glassy InGaZnO$_4$, O atom (bonded to 2 In, 1 Ga and 1 Zn; 2.42 Å from the defect) at interstitial H (charge +1; as a hydroxyl; nearest metals Zn at 2.3 Å, In at 2.5 Å, Zn at 2.6 Å, Ga at 2.6 Å and Zn at 2.8 Å) by r2SCAN (remark: such values missed their lab check; a learned potential made the glass) → oxygen-17 quadrupolar coupling C_Q -2.14 MHz, quadrupole asymmetry parameter η 0.82